DFT results

Crystal & Space group & Case & Functional & Remark & Result \\
\hline
Ti (titanium) & P6/mmm & pressurized to 8 GPa & DFT-PBEsol & - & average electron speed at the Fermi level 2.524 10⁵ m/s \\
BaSr$_2$Zr$_3$O$_9$ & P4/mmm & - & rigid-ion Morse (force field) & without LO-TO splitting & highest optical phonon frequency at Γ 879 cm^-1 \\